Simulation summary

compound  symmetry  system  observed  theory  remark  result
Ag5Pb2O6  P-31m  r2SCAN structure  -  PBEsol  -  a-axis ρ₀λ figure of merit in the constant-mean-free-path approximation 41.8 ×10⁻¹⁶ Ω m²; (ρ₀λ)_c, constant mean free path 81.7 ×10⁻¹⁶ Ω m²; ρλ product (constant mean free path, from the direction-averaged conductivity) 49.9 ×10⁻¹⁶ Ω m²
amorphous Al2O3 on amorphous InGaZnO4  -  added F atom (bonded to 1 Ga at 1.91 Å and 1 Zn at 2.09 Å with an angle of 115°; 2.3 Å into the amorphous InGaZnO4 from the interface) at an O vacancy with added F (charge +1; 2.3 Å into the amorphous InGaZnO4 from the interface) in a stack  -  PBEsol ΔSCF on HSE06 geometries  atoms' shifts narrowly missed their lab check; one small model of the interface  F 1s core-electron binding energy (CEBE) relative to Ev of amorphous InGaZnO4, after one-point calibration to experiment 683.88 eV
(Al, Mo) co-doped rutile TiO2 with 2 Al and 1 Mo on Ti sites in 8 formula units  -  lowest arrangement found, stress-free, space group Imm2, the ideal rutile cell's axes a ≤ b  -  r2SCAN+rVV10  this method missed its lab check; the cell is polar, so this may be a frozen ferroelectric's response; undoped rutile TiO2 comes out much too soft  a-axis soft-mode frequency 91 cm-1; b-axis soft-mode frequency 91 cm-1; polar soft-mode frequency ωSM along c 214 cm-1; fractional soft-mode contribution to ε_ion along a 0.13; proportion of the ionic dielectric response along b arising from the soft phonon 0.13; soft-mode fraction of the ionic dielectric tensor component ε_ion,cc 0.21
GaN (P63mc) with Zn on 1.39% of the Ga sites (6.1×10²⁰ cm⁻³)  -  periodic array of neutral dopants, at the undoped r2SCAN lattice, no spin-orbit coupling  -  r2SCAN  not checked against measurements  valence band maximum relative to the Fermi level 0.075 eV; Fermi level position below the conduction band minimum 2.340 eV
Mo (molybdenum)  Im-3m, #229  in shear on (110) along [1-11], other stresses relaxed  -  r2SCAN  -  ΔV/V0 at shear strain γ = 18.8% 1.3 %; ΔV/V0 at shear strain γ = 21% 1.6 %; ΔV/V0 at shear strain γ = 24.5% 2.0 %
TiSi2  Fddd  randomly placed interstitial N atoms, 6.2 per 100 lattice sites  -  PBEsol  -  typical nearest-neighbour N–N separation 3.97 Å; typical interatomic distance from nitrogen to the closest titanium atom 1.94 Å; typical interatomic distance from nitrogen to the closest silicon atom 1.74 Å; typical nearest-neighbour Ti–Ti separation 3.14 Å; typical interatomic distance from titanium to the closest silicon atom 2.53 Å; typical nearest-neighbour Si–Si separation 2.51 Å
amorphous oxide of Ga and Zn in the atomic ratio 1:5  -  Ga atom (bonded to 4 O at 1.79 to 1.86 Å), defect-free, quenched sample 1  -  HSE06 on r2SCAN geometries  such values missed their lab check; a learned potential made the glass  ⁷¹Ga C_Q -7.1 MHz
wurtzite GaN  P63mc  Pt on Ga's site, net spin 3 μB at charge 0 and 2 μB at charge -1  -  r2SCAN  such values missed their lab check  E_rel (q = 0, from the q = -1 geometry) 0.65 eV; S (q = 0, from the q = -1 geometry) 37; effective vibrational energy ħΩ of the charge 0 state along the 0/-1 configuration coordinate 14 meV; E_rel (q = -1, from the q = 0 geometry) 0.53 eV; S (q = -1, from the q = 0 geometry) 26; effective vibrational energy ħΩ of the charge -1 state along the 0/-1 configuration coordinate 16 meV
cyclo[CH2CH2CH2CH2CH2]* → cyclo[CH2CH2CH2CH2CH]* + H* on Al/Ni-terminated NiAl(110)  -  -  -  harmonic transition-state theory on r2SCAN+rVV10//rev-vdW-DF2  the same calculation in rev-vdW-DF2 missed its lab check on barriers  log10 of the forward rate constant in s⁻¹ at 200 °C 0.3; log10 of the forward rate constant in s⁻¹ at 300 °C 2.3; log10 of the forward rate constant in s⁻¹ at 400 °C 3.8; log10 of the site-normalized backward rate constant in s⁻¹ at unit coverages, 300 °C 7.7; common logarithm of the reaction probability per molecule striking the surface from the gas at 300 °C -9.8
gas-phase dissociation nHexNH2 → CH3CH2CH2CH2CH2CH2 + NH2  -  parent molecule: hexylamine  -  PBE0-D3(BJ)//ωB97X-D3(BJ)  not checked against measurements  bond dissociation energy (BDE) at 0 K 3.51 eV
HfC (hafnium monocarbide)  Fm-3m, #225  1/2[110](001) slip  -  LDA on r2SCAN geometries  not checked against measurements  γ_usf with in-plane atomic positions held fixed and relaxation along the plane normal 3353 mJ/m²
silicon-rich hydrogenated amorphous silicon nitride (SiN:H) with 13% H (modelled as Si52N56H16)  -  reaction Si-N + HF → Si-F + H-N of one molecule with one Si-N bond, at one 1.75 Å bond picked for a low transition state, with the attacked Si bonded to 3 N and 1 Si, and the leaving N to 3 Si at angles of 113° and 116° to the bond  -  r2SCAN on r2SCAN+rVV10 geometries  barely checked against measurements; the glass is a bond-switching model; probably about 0.2 eV too low, to judge by coupled cluster on molecules; the attacked bond doesn't fully break  reaction barrier measured from the free molecule and the empty glass -0.19 eV; activation energy relative to the molecule's lowest-energy state next to the bond 0.43 eV
Ru  P63/mmc  Mn on Ru's site at the top of the slip by 1/3[1-100] on (0001)  -  r2SCAN  this method probably overstates the magnetism  μ(Mn) at the nearest site to the fault plane 3.41 Bohr magnetons; magnetic moment of Mn far from the fault 3.09 Bohr magnetons
Al3Cu2  P-3m1, #164  single Al self-diffusion hop by the vacancy mechanism, 2.8 Å jump with fractional vector 0.33, 0.67, 0.3, from the 2d Al site to an equivalent one  -  RPBE  not checked against measurements  energy barrier Eb 0.42 eV
polar o-phase (Pca21) ZrO2 (111) film with 4 layers of metal ions and vacuum on both sides  -  polar axis c, bare  -  r2SCAN+rVV10  not checked against measurements  total energy of the corresponding bulk phase relative to the bulk m-phase (P21/c) 34.8 meV per cation; vacuum level of the positively polarized surface relative to the negatively polarized surface -1.07 eV
gas-phase dissociation InCl2(NEt2) → InCl(NEt2) + Cl  -  -  -  PBE0-D3(BJ)//ωB97X-D3(BJ)  not checked against measurements  bond dissociation energy (BDE) at 0 K 3.58 eV
C  Fd-3m  S on C's site, charge +1, 1 unpaired electron, no free-carrier scattering  -  PBEsol (partly with r2SCAN force constants) + T-matrix and Boltzmann transport  the same calculation in r2SCAN missed its lab check on dopants that give free carriers; leaves out scattering by the defect's spin or reorientation; from a small supercell, whose images affect the defect strongly; the force constants are rough  defect concentration for a 10% reduction in lattice thermal conductivity at 300 K 1.1e+18 cm⁻³; defect concentration for a 50% reduction in lattice thermal conductivity at 300 K 1.7e+19 cm⁻³
α-phase Al2O3(0001) surface after hydroxylation, with an areal density of bridging OH of 15.3 nm⁻²  -  reaction O-AlMe2* + H2O → O-AlMe(OH)* + CH4 (co-reactant's ligand exchange; following O-H* + AlMe3 → O-AlMe2* + CH4; the grafted Al is bonded to one O and one OH of the surface), 1.37 nm² cell  -  rev-vdW-DF2//r2SCAN+rVV10  r2SCAN+rVV10 missed its lab check on barriers  surface reaction barrier from the adsorbed reactant, E_act 0.58 eV; apparent barrier referenced to separated reactants -0.08 eV; Ea,rev (from adsorbed products) 1.61 eV
single Ge adatom on bare Ge(100), with buckled dimers (p(2×2))  -  -  -  HSE06+D3(BJ)//r2SCAN+rVV10  not checked against measurements  adsorption energy relative to the free atom (negative = bound) -3.379 eV
beta-gallium(III) oxide  C2/m, #12  -  a = 4.982, c = 13.433 Å (298 K, on the paper's own axes)  r2SCAN  -  length of lattice vector a 12.276 Å; b lattice parameter 3.047 Å; lattice constant c 5.822 Å; angle between the a and c lattice vectors 103.8 °
elementary step CH3N(CH3)CH2CH2NCH3* → CH3NCH2CHN(CH3)CH3* + H* at the Ni/Si-terminated (111) surface of NiSi  -  -  -  harmonic transition-state theory on r2SCAN+rVV10//rev-vdW-DF2  the same calculation in rev-vdW-DF2 missed its lab check on barriers  log10 of the forward rate constant in s⁻¹ at 200 °C 1.2; log10 of the forward rate constant in s⁻¹ at 300 °C 3.2; log10 of the forward rate constant in s⁻¹ at 400 °C 4.6; log10 of the site-normalized backward rate constant in s⁻¹ at unit coverages, 300 °C -2.7
the reaction PH* → H* + P* on Co(0001)  -  -  -  rev-vdW-DF2  this method missed its lab check; the path may rise further; only an estimate, as no saddle converged  Ea from the adsorbed reactant 0.19 eV
t-phase Hf0.5Zr0.5O2 (P42/nmc) with 6.25% Sc (cation-site basis) and 1.56% compensating O vacancies (O-site basis)  -  clamped to the polar phase's (111) plane at -1% biaxial strain, in its own lowest orientation, one quasi-random Hf15Zr15Sc2O63 cell  -  r2SCAN+rVV10  -  calculated density 8.064 g/cm3; effective infrared-active mode frequency 209 cm-1
IrLaSi3  I4mm, #107  r2SCAN structure  -  r2SCAN + Boltzmann transport with a constant mean free path  this method missed its lab check; the bands' parts of the mean Hall coefficient nearly cancel, so unequal scattering could change even its sign  295 K ordinary Hall coeff. (low field, B along a, − for electrons, + for holes) 1.12 ×10⁻¹⁰ m³/C; ordinary weak-field Hall coefficient at 295 K with the field along the c axis (negative for electron-like carriers) 2.74 ×10⁻¹⁰ m³/C; ordinary Hall effect (OHE) coefficient averaged over orientations at 295 K (weak field, negative for electrons) 1.66 ×10⁻¹⁰ m³/C
the aqueous cleavage of the Si-O bond of Si(OH)3-OSi(OH)3 (a cluster model of SiO2) by F⁻ with NH4⁺  -  3 further explicit waters, etchant at 1 mol/L, its parts already together, associative path  -  LC-ωPBE-D3(BJ)/SMD//B3LYP-D4  this method missed its lab check  ΔG of the reactant complex vs. separated reactants (25 °C) 1.6 kJ mol⁻¹; relative Gibbs energy of TS1 (Si-F formation, 25 °C, separated reactants taken as zero) 32.7 kJ mol⁻¹; ΔG of the adduct intermediate with respect to the separate reactants at 25 °C 15.1 kJ mol⁻¹; Gibbs free energy of TS2 (Si–O bond cleavage) relative to the separated reactants at 25 °C 55.4 kJ mol⁻¹; free energy of the product complex with respect to the isolated reactants at 25 °C 27.9 kJ mol⁻¹
amorphous HfO2 with 6.7×10¹⁴ OH/cm²  -  reaction O-H* + hexyne → O-(hexyne·H)* (hexyne = 3-hexyne), 1.19 nm² cell  -  ωB97M-V//r2SCAN+rVV10  r2SCAN+rVV10 missed its lab check on barriers; a lower path may exist; one patch of a glass that a learned potential made  ETS − EIS, with the adsorbed state as initial state (IS) 1.97 eV; transition-state energy referenced to the reactants at infinite separation 0.93 eV
the gas-phase oxidative addition RhCl(CO) + Si2H6 → Rh(SiH3)2Cl(CO)  -  -  -  PW6B95-D3(BJ)//ωB97X-D3(BJ)  the same calculation in ωB97M-V missed its lab check on transition metals' reaction enthalpies  enthalpy of reaction at 298 K -235.0 kJ mol⁻¹
α-cristobalite SiO2(101) with 4.9 single Si-OH groups per nm²  -  reaction O-AlMe2* + H → O-AlMe(CH2)* + H2 (hydrogen abstraction by a radical; following O-H* + AlMe3 → O-AlMe2* + CH4; the grafted Al is bonded to one O and one OH of the surface), 1.63 nm² cell  -  transition-state theory on rev-vdW-DF2//r2SCAN+rVV10  not checked against measurements  log rate (base 10, s⁻¹ per free site) with the gas at 1 Torr as the initial state, at 100 °C 5.6; log rate (base 10, s⁻¹ per free site) with the gas at 1 Torr as the initial state, at 200 °C 5.5; log rate (base 10, s⁻¹ per free site) with the gas at 1 Torr as the initial state, at 300 °C 5.5; log rate (base 10, s⁻¹ per free site) with the gas at 1 Torr as the initial state, at 400 °C 5.4
fragmentation of adsorbed SiCl3CH3 into CH3 and SiCl3 adspecies on Si-terminated CoSi2(111)  -  -  -  RPBE//rev-vdW-DF2  not checked against measurements  ΔEr (each adsorbed species calculated separately) -0.09 eV
gaseous SnMe3(SiMe3)  -  name: trimethyl(trimethylsilyl)tin  -  binary-encounter-Bethe (BEB) theory on Hartree-Fock orbitals with an ωB97M-V threshold  not checked against measurements  electron collisional ionisation rate coefficient in a Maxwellian plasma with kT_e = 2 eV 7.8e-16 m³/s; electron collisional ionisation rate coefficient in a Maxwellian plasma with kT_e = 3 eV 5.7e-15 m³/s; electron collisional ionisation rate coefficient in a Maxwellian plasma with kT_e = 5 eV 3.5e-14 m³/s; electron collisional ionisation rate coefficient in a Maxwellian plasma with kT_e = 10 eV 1.8e-13 m³/s
amorphous multicomponent oxide with In, Ga and Zn cations in a mole ratio of 2:1:1  -  Zn atom (bonded to 4 O; 3.80 Å from the defect) at interstitial H (charge -1; as H on metal; nearest metals Zn at 1.7 Å, In at 2.0 Å, Ga at 2.7 Å, In at 3.2 Å and In at 3.3 Å)  -  LAK on r2SCAN geometries  such values missed their lab check; a learned potential made the glass; usually not the lowest form at this charge  C_Q(⁶⁷Zn) 17.5 MHz
Al3Sc (scandium trialuminide)  Pm-3m, #221  Sc-site Mg at the (111) superlattice intrinsic stacking fault, with a shift of 1/3[-1-12]  -  r2SCAN  -  net atomic charge of Mg from Bader analysis, site nearest the fault plane 1.59 e; nearest-neighbor distance of Mg on the site nearest the fault plane 2.864 Å; Bader charge of Mg far from the fault 1.59 e; nearest-neighbor distance of Mg far from the fault 2.883 Å; defect relaxation volume away from the fault, in the bulk-like region 1.2 Å3